At the ωB97M-V//ωB97X-D3(BJ) level, the gas-phase dissociative ionization e⁻ + Hf(SiCl3)(NMe2)3 → Hf(SiCl3)(NMe2)2 + NMe2⁺ (rearranged) + 2 e⁻ (remark: not checked against measurements) shows a thermochemical threshold energy at 0 K of 10.29 eV.
At the ωB97M-V//ωB97X-D3(BJ) level, the gas-phase dissociative ionization e⁻ + Co(CO)2(NO)(thf) → Co(CO)2(thf) + NO⁺ + 2 e⁻ (thf: tetrahydrofuran) (remark: not checked against measurements; far from the other functionals; spin-contaminated) shows a thermochemical threshold energy at 0 K of 11.07 eV.
According to CCSD(T)//ωB97X-D3(BJ), the gas-phase ion-pair formation e⁻ + Fe(C4H6)(CO) → Fe(CO)⁻ + 1,3-C4H6⁺ + e⁻ (ligand: butadiene) (remark: not checked against measurements; some of this molecule's thresholds have a large triples correction) has a thermochemical threshold energy at 0 K of 10.45 eV.
According to CCSD(T)//ωB97X-D3(BJ), the gas-phase dissociative ionization e⁻ + GeMe2(tBu) → GeMe(tBu) + CH3⁺ + 2 e⁻ (remark: not checked against measurements) has a thermochemical threshold energy at 0 K of 11.95 eV.
According to B2GP-PLYP-D3(BJ)//ωB97X-D3(BJ), the gas-phase ion-pair formation e⁻ + BMe2(dmp) → BMe2⁻ + dmp⁺ (rearranged) + e⁻ (dmp: 3-dimethylaminopropyl) (remark: not checked against measurements) has a thermochemical threshold energy at 0 K of 9.76 eV.
According to ωB97M-V//ωB97X-D3(BJ), the gas-phase ion-pair formation e⁻ + Co(CO)2(NO)(PMe3) → Co(CO)2(PMe3)⁺ + NO⁻ + e⁻ (remark: not checked against measurements; far from the other functionals; spin-contaminated) has a thermochemical threshold energy at 0 K of 7.42 eV.
At the r2SCAN-D4//ωB97X-D3(BJ) level, the gas-phase dissociative electron attachment e⁻ + Si(OMe)3(dmae) → Si(OMe)3 + dmae⁻ (dmae: 2-dimethylaminoethoxo) (remark: not checked against measurements) shows a thermochemical threshold energy at 0 K of 3.28 eV.
At the ωB97M-V//ωB97X-D3(BJ) level, the gas-phase dissociative electron attachment e⁻ + SbCl2(OtBu) → SbCl(OtBu)⁻ + Cl (remark: not checked against measurements) shows a thermochemical threshold energy at 0 K of 1.94 eV.
According to CCSD(T)//ωB97X-D3(BJ), the gas-phase ion-pair formation e⁻ + TeMe(OSiMe3) → TeMe⁻ + OSiMe3⁺ (rearranged) + e⁻ (remark: not checked against measurements) has a thermochemical threshold energy at 0 K of 7.21 eV.
At the B2GP-PLYP-D3(BJ)//ωB97X-D3(BJ) level, the gas-phase dissociative ionization e⁻ + TiCl3(hmds) → TiCl2(hmds) + Cl⁺ + 2 e⁻ (hmds: bis(trimethylsilyl)amido) (remark: not checked against measurements) shows a thermochemical threshold energy at 0 K of 17.06 eV.
At the ωB97M-V//ωB97X-D3(BJ) level, the gas-phase dissociative electron attachment e⁻ + TeMe(OSiMe3) → Te(OSiMe3)⁻ + CH3 (remark: not checked against measurements) shows a thermochemical threshold energy at 0 K of 0.22 eV.
According to PBE0-D3(BJ)//ωB97X-D3(BJ), the gas-phase dissociative ionization e⁻ + BMe2(NMe2) → BMe2 + NMe2⁺ (rearranged) + 2 e⁻ (remark: not checked against measurements) has a thermochemical threshold energy at 0 K of 10.97 eV.
According to CCSD(T)//ωB97X-D3(BJ), the gas-phase dissociative ionization e⁻ + TeH(NHtBu) → Te(NHtBu) + H⁺ + 2 e⁻ (remark: not checked against measurements) has a thermochemical threshold energy at 0 K of 16.16 eV.
According to r2SCAN-D4//ωB97X-D3(BJ), the gas-phase dissociative ionization e⁻ + Cu(nacnac)(SMe2) → Cu(nacnac) + Me2S⁺ + 2 e⁻ (nacnac: N,N'-dimethyl-2,4-pentanediiminato) (remark: not checked against measurements) has a thermochemical threshold energy at 0 K of 9.54 eV.
According to CCSD(T)//ωB97X-D3(BJ), the gas-phase dissociative electron attachment e⁻ + ZnMe2(NCMe) → ZnMe(NCMe) + CH3⁻ (NCMe: acetonitrile) (remark: not checked against measurements) has a thermochemical threshold energy at 0 K of 3.15 eV.
At the PBE0-D3(BJ)//ωB97X-D3(BJ) level, the gas-phase dissociative ionization e⁻ + MoCl5(NiPr2) → MoCl5⁺ + NiPr2 + 2 e⁻ (remark: not checked against measurements) shows a thermochemical threshold energy at 0 K of 10.26 eV.